{"compound": "the gas-phase dissociation SI⁺ → S⁺ + I", "method": "ωB97M-V//ωB97X-D3(BJ)", "remark": "not checked against measurements", "0 K dissociation energy [eV]": 3.48}
{"compound": "the gas-phase dissociation MoO2Cl2⁺ → MoO2Cl⁺ + Cl", "method": "ωB97M-V//ωB97X-D3(BJ)", "remark": "not checked against measurements", "0 K dissociation energy [eV]": 1.87}
{"compound": "gas-phase dissociation ZrF3(NMe2)⁺ → ZrF3⁺ + NMe2", "method": "ωB97M-V//ωB97X-D3(BJ)", "remark": "not checked against measurements", "0 K dissociation energy [eV]": 3.27}
{"compound": "splitting of MoBr2(CO)2⁺ in vacuum into neutral MoBr2(CO) and the CO cation", "method": "ωB97M-V//ωB97X-D3(BJ)", "remark": "not checked against measurements", "0 K dissociation energy [eV]": 7.51}
{"compound": "gas-phase dissociation PMe2(NCO)⁺ → PMe2 + NCO⁺", "method": "ωB97M-V//ωB97X-D3(BJ)", "remark": "not checked against measurements", "0 K dissociation energy [eV]": 7.37}
{"compound": "gas-phase dissociation TiCl4(SMe2)⁺ (in loosely held pieces) → TiCl3(SMe2)⁺ + Cl", "method": "ωB97M-V//ωB97X-D3(BJ)", "remark": "not checked against measurements", "0 K dissociation energy [eV]": 1.75}
{"compound": "SiClI + Cl⁺ dissociation channel of isolated SiCl2I⁺", "method": "ωB97M-V//ωB97X-D3(BJ)", "remark": "not checked against measurements", "0 K dissociation energy [eV]": 8.25}
{"compound": "gas-phase dissociation RuEt⁻ → Ru + C2H5⁻", "method": "ωB97M-V//ωB97X-D3(BJ)", "remark": "not checked against measurements; spin-contaminated; an atom's spin-orbit lowering may be too small", "0 K dissociation energy [eV]": 3.07}
{"compound": "gas-phase dissociation HfF4(NHMe2)⁻ → HfF3(NHMe2)⁻ + F", "method": "ωB97M-V//ωB97X-D3(BJ)", "remark": "not checked against measurements; the ion is at best metastable; a dipole-bound anion wouldn't show in this basis", "0 K dissociation energy [eV]": 6.18}
{"compound": "gas-phase dissociation GaH3⁺ (in loosely held pieces) → GaH2 + H⁺", "method": "ωB97M-V//ωB97X-D3(BJ)", "remark": "not checked against measurements", "0 K dissociation energy [eV]": 6.61}
{"compound": "the gas-phase dissociation P(CF3)3⁺ → P(CF3)2 + CF3⁺", "method": "ωB97M-V//ωB97X-D3(BJ)", "remark": "not checked against measurements", "0 K dissociation energy [eV]": 1.22}
{"compound": "Cl atom loss from gas-phase WClBr2⁻ to give WBr2⁻", "method": "ωB97M-V//ωB97X-D3(BJ)", "remark": "not checked against measurements; a ground state's spin is unsure", "0 K dissociation energy [eV]": 4.47}